Computed values

According to r2SCAN on r2SCAN+rVV10 geometries, an O atom (in C2H8GaHfO3; bonded to H and Hf; accepting an H bond from O) of the adsorbed product of the step Hf-O-H* + GaMe3 → Hf-O-GaMe2* + CH4 (earlier: HfCl4 binds at O-H and loses Cl as HCl, then H2O replaces the grafted group's Cl with OH, releasing HCl (three times)) on low-cristobalite SiO<sub>2</sub> (101) facet terminated by single silanols at 4.9/nm² (coverage 0.61 per nm²) (remark: the product may have lower forms) has a ground-state QTAIM charge of O of -1.31 e, a final-state Bader charge of O, including the core-hole charge of -0.77 e and a change in adsorbate Bader electron population from the ground state to the core-hole state (overestimates electron transfer) of 0.16.